Computed values

HSE06 on r2SCAN geometries run on SiC (space group F-43m), N substituting for C at the Si core of a 90° Shockley partial, Burgers vector 1/6⟨112⟩, line along ⟨110⟩, glide plane (111), core structure: glide set, with the double-period reconstruction, one defect per 12.3 Å of line (remark: the same calculation in r2SCAN missed its lab check in Si) finished: defect–dislocation binding energy for q = +1, positive for attraction = 0.37 eV
HSE06 on r2SCAN geometries run on ZnTe (space group F-43m), H interstitial at the Te-core 30° Shockley partial dislocation, b = 1/6⟨112⟩, ξ ∥ ⟨110⟩, slip plane (111), lowest-energy core configuration found, one defect every 17.3 Å along the line (remark: the same calculation in r2SCAN missed its lab check in Si; includes the potential of a charged line, which depends on the cell) finished: defect–dislocation binding energy for q = +1, positive for attraction = 1.46 eV, defect–dislocation binding energy for q = -1, positive for attraction = 0.09 eV
HSE06 on r2SCAN geometries run on Si (space group Fd-3m), interstitial Li at the Frank partial of interstitial type, Burgers vector 1/3⟨111⟩, line along ⟨110⟩, fault plane (111), core structure: 5/7 ring, with every atom fourfold, one defect per 15.4 Å of line (remark: the same calculation in r2SCAN missed its lab check) finished: binding energy to the dislocation (positive = attractive) at a Fermi level 0.19 eV above the VBM = 0.29 eV, binding energy to the dislocation (positive = attractive) at a Fermi level 0.8 eV above the VBM = 0.29 eV
r2SCAN run on AlN (space group P63mc), Co on Al's site at the threading edge (a-type) dislocation, Burgers vector 1/3⟨11-20⟩, line along [0001], glide plane (1-100), core structure: 4 ring, one defect per 10.0 Å of line (remark: this method missed its lab check in Si; the clean core has a lower form, which was corrected for) finished: defect–dislocation binding energy for q = -1, positive for attraction = 1.32 eV, defect–dislocation binding energy for q = +1, positive for attraction = 1.51 eV, defect–dislocation binding energy for q = 0, positive for attraction = 1.35 eV
dielectric-dependent r2SCAN hybrid on r2SCAN geometries run on GaN (space group P63mc), Ca on Ga's site at the threading screw (c-type) dislocation, Burgers vector [0001], line along [0001], lowest core structure found, one defect per 10.4 Å of line (remark: the same calculation in r2SCAN missed its lab check in Si) finished: defect–dislocation binding energy at midgap EF, q = 0 at the core and q = -1 in the bulk, positive for attraction = 1.99 eV
dielectric-dependent r2SCAN hybrid on r2SCAN geometries run on ZnS (space group F-43m), S on Zn's site at the perfect screw dislocation, Burgers vector 1/2⟨110⟩, line along ⟨110⟩, core structure: shuffle set, in the middle of a six-membered ring, one defect per 15.2 Å of line (remark: the same calculation in r2SCAN missed its lab check in Si; the core shifts or is rebuilt, so it depends on the defects' spacing) finished: defect–dislocation binding energy at midgap EF, q = -2 at the core and q = 0 in the bulk, positive for attraction = 2.45 eV
r2SCAN run on GaAs (space group F-43m), H_i at the Ga core of the perfect 60° dislocation, Burgers vector 1/2⟨110⟩, line along ⟨110⟩, glide plane (111), core structure: glide set, with a 5/7 ring and a single period, one defect per 16.0 Å of line (remark: this method missed its lab check in Si; includes the potential of a charged line, which depends on the cell) finished: binding energy to the dislocation (positive = attractive) at a Fermi level 0.16 eV above the VBM = 0.65 eV, binding energy to the dislocation (positive = attractive) at a Fermi level 0.72 eV above the VBM = 1.74 eV
dielectric-dependent r2SCAN hybrid on r2SCAN geometries run on InP (space group F-43m), Ga on P's site at the P core of the 90° Shockley partial, Burgers vector 1/6⟨112⟩, line along ⟨110⟩, glide plane (111), core structure: glide set, with the double-period reconstruction, one defect per 16.7 Å of line (remark: the same calculation in r2SCAN missed its lab check in Si) finished: defect–dislocation binding energy for q = 0, positive for attraction = 1.83 eV
r2SCAN on PBEsol geometries run on Ta (space group Im-3m), V on Ta's site at the ⟨100⟩ edge dislocation, Burgers vector ⟨100⟩, line along ⟨011⟩, glide plane (011), one defect per 9.3 Å of line (remark: this method missed its lab check) finished: Eb to the dislocation, positive if attractive = 0.95 eV
HSE06 on r2SCAN geometries run on Ge (space group Fd-3m), Au_Ge at the 90° Shockley partial, Burgers vector 1/6⟨112⟩, line along ⟨110⟩, glide plane (111), core structure: glide set, with the double-period reconstruction, one defect per 16.1 Å of line (remark: the same calculation in r2SCAN missed its lab check in Si; an electronic state is unsure) finished: binding energy to the dislocation (positive = attractive) at a Fermi level 0.04 eV above the VBM = 1.17 eV, binding energy to the dislocation (positive = attractive) at a Fermi level 0.61 eV above the VBM = 1.42 eV
r2SCAN on PBEsol geometries run on Al (space group Fm-3m), Ar on Al's site at the 1/2⟨110⟩ 60° dislocation, Burgers vector 1/2⟨110⟩, line along ⟨110⟩, glide plane (111), one defect per 8.5 Å of line (remark: this method missed its lab check) finished: Eb to the dislocation, positive if attractive = 1.46 eV